Computed values

According to PET-MAD-S 1.6 (machine-learned potential), tetragonal Pb2AlNbO6 (P4/mmm, no. 123) (uniaxially strained by +2% along [110]) has a volume of 12.3 Å³ per atom. According to PET-OMAD-S (machine-learned potential), rhombohedral InGaSb2 (R-3m, no. 166) has a shear modulus (Hill average) of 16.35 GPa, a Young's modulus (Hill average) of 44.60 GPa, an elastic constant C11 of 77.34 GPa, an elastic constant C12 of 35.87 GPa, an elastic constant C13 of 48.81 GPa and an elastic constant C33 of 70.71 GPa. According to PBE, YScTa2O8 (P2) (remark: doubtful) has an electron effective mass of 1.79 electron masses. According to HSE06, monoclinic Sc3AlN4 (Pm, no. 6) ((010) in-plane biaxial strain of -3%) (remark: doubtful: it includes the strain energy of another functional's geometry) has an energy relative to the unstrained cell of 8.983 meV/atom.